Computed values

Formula, System, Method, Remark, Segregation energy from its most stable site in bulk Mo (negative if bound) [eV]
"interstitial O at a high-Σ asymmetric grain boundary in bcc Mo (Σ75, (3 -4 0)/(2 -11 10), 52.2°)", "site at rank 27 of 142 in descending stability according to a machine-learned interatomic potential, solute atoms per area 0.67 nm⁻²", DFT-PBEsol, not checked against measurements; the solute changed the boundary's structure, -2.52